Calculated properties

rev-vdW-DF2//r2SCAN+rVV10 predicts that the reaction [C2H4S2]H* + Hf(NMe2)4 → [C2H4S2]Hf(NMe2)3* + HNMe2 (Hf(NMe2)4 = tetrakis(dimethylamido)hafnium) at a full inhibitor layer of 1,2-ethanedithiol (bound by ethanedithiol + OH* → C2H5S2* + H2O; 3.3 per nm²) on a-HfO<sub>2</sub> slab with 6.7 surface OH per nm² (1.19 nm² surface unit cell) (remark: not checked against measurements; one patch of a glass that a learned potential made) has a transition-state energy referenced to the reactants at infinite separation of -0.45 eV, a reaction barrier from the adsorbed state of 0.24 eV, a reaction energy from the separated reactants to the adsorbed products of -1.50 eV and a reaction energy including product desorption, relative to the separated reactants of -0.77 eV.
optB88-vdW//r2SCAN+rVV10 predicts that the reaction Mo(NtBu)2(NMe2)2 → Mo(NtBu)2(NMe2)* + NMe2* (Mo(NtBu)2(NMe2)2 = bis(tert-butylimido)bis(dimethylamido)molybdenum) at a full inhibitor layer of aniline (bound by aniline → C6H6N* + ½ H2; 2.7 per nm²) on W (110), bare (1.48 nm² surface unit cell) (remark: not checked against measurements) has a transition-state energy referenced to the reactants at infinite separation of 1.33 eV, a reaction barrier from the adsorbed state of 2.61 eV, a shift of the transition-state energy by the inhibitor, inhibited less uninhibited surface, each at its best site of 6.12 eV and a reaction energy from the separated reactants to the adsorbed products of -0.39 eV.
r2SCAN+rVV10 gives the reaction [C4H9S]* + HfCp(OMe)3 → OMe* + [C4H9S]Hf(C5H5)(OMe)2 (HfCp(OMe)3 = (cyclopentadienyl)trimethoxohafnium) at a full inhibitor layer of butanethiol (bound by BuSH → C4H9S* + ½ H2; 6.1 per nm²) on Cu (111), bare (1.48 nm² surface unit cell) (remark: not checked against measurements; a surface atom is drawn up, over an unknown barrier; an inhibitor lifts off the surface, over an unknown barrier; from a constrained structure, not a true saddle) a transition-state energy referenced to the reactants at infinite separation of 3.60 eV and a reaction barrier from the adsorbed state of 4.02 eV.
optB88-vdW//r2SCAN+rVV10 predicts that the reaction Ru(acac)2(CO)2 → C12H13O6Ru* + H* (by C-H scission, with the H going to the surface's N; Ru(acac)2(CO)2 = bis(acetylacetonato)dicarbonylruthenium) at a full inhibitor layer of butanethiol (bound by BuSH → C4H9S* + ½ H2; 5.6 per nm²), less one molecule per cell, on bare TiN(100) surface (1.78 nm² surface unit cell) (remark: not checked against measurements; from a constrained structure, not a true saddle; the reference layer relaxed to a lower form) has a transition-state energy referenced to the reactants at infinite separation of 4.11 eV and a shift of the transition-state energy by the inhibitor, inhibited less uninhibited surface, each at its best site of 6.00 eV.
ωB97M-V//r2SCAN+rVV10 gives the reaction O-[C3H9Si]* + TiBr4 → O-TiBr3* + [C3H9Si]Br at a full inhibitor layer of (dimethylamino)trimethylsilane (bound by SiMe3(NMe2) + H* → SiC3H9* + C2H7N; 2.8 per nm²) on amorphous SiO2 with 4.1 OH per nm² (1.45 nm² cell) (remark: not checked against measurements; one patch of a glass that a learned potential made; the slab has a lower form) a transition-state energy referenced to the reactants at infinite separation of 1.29 eV, a reaction barrier from the adsorbed state of 1.85 eV, a reaction energy from the separated reactants to the adsorbed products of -0.32 eV and a reaction energy including product desorption, relative to the separated reactants of -0.29 eV.
optB88-vdW//r2SCAN+rVV10 gives the reaction Ru(EtCp)2 → C14H17Ru* + H* (by C-H scission; Ru(EtCp)2 = bis(ethylcyclopentadienyl)ruthenium) at a full inhibitor layer of butylsilane (bound by SiH3(nBu) → SiC4H10* + H2; 6.3 per nm²), less one molecule per cell, on Ru (0001), bare (1.57 nm² surface unit cell) (remark: not checked against measurements; from a constrained structure, not a true saddle; the reference layer relaxed to a lower form) a transition-state energy referenced to the reactants at infinite separation of 4.10 eV, a reaction barrier from the adsorbed state of 4.97 eV and a shift of the transition-state energy by the inhibitor, inhibited less uninhibited surface, each at its best site of 5.78 eV.